LaSnSbO6 in P-31c; r2SCAN meta-GGA; energy per atom referenced to the P312 atomic arrangement -0.334 meV/atom
ScHfN in P-6m2, at 2.5 GPa; OFR2; theoretical VBM–CBM gap 0.00 eV